When trigonal TaV₂SiC₄ (P3m1, No. 156) (+2% (10-10) biaxial strain) is calculated with HISS, the computed band-gap energy is 0.0 eV.